First-principles data

a-SiO₂ with an OH site density of 4.1 sites/nm², reaction [C11H19O2]* + HfCl4 → Cl* + [C11H19O2]HfCl3 at a full inhibitor layer of 2,2,6,6-tetramethyl-3,5-heptanedione (enol) (bound by Hthd + OH* → C11H19O2* + H2O; 1.4 per nm²), 1.45 nm² surface unit cell; ωB97M-V//r2SCAN+rVV10 (remark: not checked against measurements; an unconfirmed saddle; one patch of a glass that a learned potential made; the reference layer relaxed to a lower form; the slab has a lower form); ΔE‡ relative to the separated reactants: 1.15 eV; activation barrier from the adsorbed state: 2.28 eV
clean W(110) surface, reaction Zr(NMe2)4 → C8H23N4Zr* + H* (by C-H scission; Zr(NMe2)4 = tetrakis(dimethylamido)zirconium) at a full inhibitor layer of aniline (bound by aniline → C6H6N* + ½ H2; 2.0 per nm²), less one molecule per cell,, 1.48 nm² surface unit cell; optB88-vdW//r2SCAN+rVV10 (remark: not checked against measurements; from a constrained structure, not a true saddle); ΔE‡ relative to the separated reactants: -1.99 eV; activation barrier from the adsorbed state: 0.36 eV; ETS(inhibited) − ETS(uninhibited), each at its best site: 1.10 eV
a-Si₃N₄ slab terminated by NH₂ (4.3 nm⁻²) and NH (4.3 nm⁻²), reaction [C4H11N]* + MoO2Cl2 → [C4H11N]·MoO2Cl2 at a full inhibitor layer of butylamine (bound by BuNH2 → C4H11N*; 1.7 per nm²), 1.16 nm² surface unit cell; rev-vdW-DF2//r2SCAN+rVV10 (remark: not checked against measurements; an unconfirmed saddle; its edge-sharing tetrahedra may be unusually reactive; one patch of a glass that a learned potential made; the slab has a lower form); ΔE‡ relative to the separated reactants: -0.91 eV; activation barrier from the adsorbed state: 0.73 eV
amorphous Al₂O₃ bearing 7.2 fluorine atoms per square nanometer, reaction MoOCl4 → MoOCl3* + Cl*, 1.11 nm² surface unit cell; rev-vdW-DF2//r2SCAN+rVV10 (remark: r2SCAN+rVV10 missed its lab check on barriers; one patch of a glass that a learned potential made; the slab has a lower form); ΔE‡ relative to the separated reactants: -0.47 eV
amorphous HfO2 with 6.7 OH per nm², reaction O-H* + Ru(tmm)(CO)3 → O-Ru(CO)3(tmm·H)* (Ru(tmm)(CO)3 = tricarbonyl(trimethylenemethane)ruthenium) at a full inhibitor layer of trimethoxy(propyl)silane (bound by Si(nPr)(OMe)3 + H* → SiC5H13O2* + CH4O; 2.5 per nm²), 1.19 nm² cell; r2SCAN+rVV10 (remark: not checked against measurements; from a constrained structure, not a true saddle; one patch of a glass that a learned potential made); ΔE‡ relative to the separated reactants: 3.19 eV; activation barrier from the adsorbed state: 3.73 eV; ETS(inhibited) − ETS(uninhibited), each at its best site: 2.90 eV
clean Ru(0001) surface, reaction RuO4 → RuO3* + O* at a full inhibitor layer of pivalic acid (bound by tBuCOOH → C5H9O2* + ½ H2; 3.8 per nm²), 1.57 nm² surface unit cell; r2SCAN+rVV10 (remark: not checked against measurements; from a constrained structure, not a true saddle; the inhibitors move aside, over an unknown barrier); ΔE‡ relative to the separated reactants: -4.75 eV; activation barrier from the adsorbed state: 0.04 eV; ETS(inhibited) − ETS(uninhibited), each at its best site: 0.51 eV